Crystal & Symmetry & System & Functional & Remark & Result \\
\hline
tetragonal Zr₂MoPd & P4/mmm & - & DFT-r2SCAN & - & density 8.62 g/cc; energy relative to the most stable decomposition products -6 meV/atom; cohesive energy of the solid 5.69 eV atom⁻¹; D(E_F) 0.61 per eV per atom \\
rhombohedral Li₆Mg & R3̄ & (112̄0)-oriented surface & DFT-r2SCAN & perhaps lowered by a distortion & surface energy 0.55 J/m2 \\
Gd3AlO & P4/mbm & temperature: 300 & DFT-r2SCAN & without scattering by electrons or spins; metallic, and in good metals electrons carry most of the heat; the lattice part leaves out scattering by electrons, so may be too high & lattice thermal conductivity along the most conductive direction at 300 K (BTE, r2SCAN) 4.68 W/mK; r2SCAN-BTE orientationally averaged lattice thermal conductivity at 300 K in the isotopically pure limit 4.20 W/mK; phononic thermal conductivity κ_ph parallel to the crystallographic a axis at 300 K from the BTE at the r2SCAN level 4.68 W/mK; lattice thermal conductivity along the b axis at 300 K (BTE, r2SCAN) 4.68 W/mK; lattice thermal conductivity along [001] at 300 K obtained by solving the BTE with r2SCAN force constants 3.11 W/mK \\
orthorhombic AgMg₂GaSe₄ & Pmn2₁ & temperature: 300 & r2SCAN+rVV10 & - & lattice thermal conductivity along the most conductive direction at 300 K (BTE, r2SCAN) 1.99 W/mK; r2SCAN-BTE orientationally averaged lattice thermal conductivity at 300 K in the isotopically pure limit 1.86 W/mK; four-phonon (4ph) share of scattering among the phonons responsible for heat transport at 300 K from the Peierls–Boltzmann equation in r2SCAN 22.4 %; cutoff MFP giving half of the total lattice thermal conductivity at 300 K by the BTE with the r2SCAN meta-GGA 59.6 nm; phononic thermal conductivity κ_ph parallel to the crystallographic a axis at 300 K from the BTE at the r2SCAN level 1.84 W/mK; lattice thermal conductivity along the b axis at 300 K (BTE, r2SCAN) 1.65 W/mK \\